Simulation summary

According to r²SCAN, oxygen impurity at the CSL Σ5 (310)[001] symmetric tilt boundary in fcc copper (substitutional at a Cu site 0.9 Å from the GB plane, one solute per 0.81 nm²) (remark: this method missed its lab check; the solute relaxes over 1 Å off that site) has an impurity segregation energy, bulk Cu interstitial site as zero (negative = exothermic segregation) of -0.86 eV.